Formula  Symmetry  System  Functional  Remark  Result
Cu3AsS3Se  #8  Ag_{Cu} defect (site 1 of 2), 1 in 12  r²SCAN+D3(BJ)-ATM  -  density of states within about 0.4 eV of the Fermi level 0.199 states/eV per atom
Ga4YMg2 (001) surface  #15  14.4 Å film  BEEF-vdW  -  density of states within about 0.2 eV of the Fermi level 0.451 states/eV per atom
In5Sn3  P4/mmm  Si substituting for In (site 1 of 3), 1 in 20  LDA  -  density of states within about 0.4 eV of the Fermi level 0.476 states/eV per atom
FrHClBr  Pm  neutral Fr vacancy, 32-atom cell, from the pure elements  PBEsol  -  formation energy 4.88 eV
Sc4HfRu  P4/mmm  Y substituting for Sc (13-fold site), 1 in 16  GAM  doubtful: it includes the strain energy of another functional's geometry  substitution energy 0.48 eV
Cu3NiCo4  #166  Fe_{Co} defect (next to 6 Co and 6 Cu), 1 in 16  PBEsol  -  density of states within about 0.4 eV of the Fermi level 1.061 states/eV per atom; spin polarisation near the Fermi level -63.74 %; net spin moment of the cell 27.89 μB; largest spin moment on one atom 2.605 μB
GaRhSb  #216  neutral Rh_{Sb} defect, 24-atom cell  PBEsol  -  density of states within about 0.4 eV of the Fermi level 0.468 states/eV per atom
Sn3PbS4  #6  Br_{S} defect (site 3 of 4), 1 in 16  mBEEF  doubtful: it includes the strain energy of another functional's geometry  substitution energy 0.45 eV
In5GaAs2Sb4  Pm  neutral Sb interstitial, 24-atom cell  PBEsol  -  density of states within about 0.4 eV of the Fermi level 0.449 states/eV per atom
MgBaB2O5  #5  La_{Ba} defect, 1 in 6  PBEsol+D3(BJ)  doubtful: it includes the strain energy of another functional's geometry  substitution energy 1.70 eV
Ga6Te4SeS  -  sheet  HISS  doubtful  electron affinity 3.44 eV
InMgLi2 (110) surface  #225  7.0 Å film  HSE12s+SOC  -  theoretical band gap 0.00 eV